First-principles data

We ran DFT (r2SCAN) on Ba2InTiO6 [Fm-3m, no. 225] and found that its Ti 3d PDOS per atom integrated over occupied states is 2.0, its centre of gravity of the occupied Ti 3d states with respect to the Fermi energy is -2.69 eV, its O 2p PDOS per atom integrated over occupied states is 5.0 and its centre of gravity of the occupied O 2p states with respect to the Fermi energy is -1.67 eV.